Calculated properties

Crystal	Symmetry	Case	Theory	Remark	net spin magnetic moment per cell [Bohr magnetons]	Maximum local spin moment [Bohr magnetons]
SrPO3F	P21/c	S substituting for F, 1 in 4	DFT (LDA)	-	1	0.429
SrSeO3	Pnma	Fe substituting for Se, 1 in 8	TASK	-	3.982	3.267
Cl6 In1 Sb1	P312	neutral Sb self-interstitial, supercell of 24 atoms	rVV10	doubtful	0.333	0.061
As1 O6 Sb1 Sr1	P312	neutral F interstitial defect, supercell of 27 atoms	DFT (r2SCAN)	-	1	0.441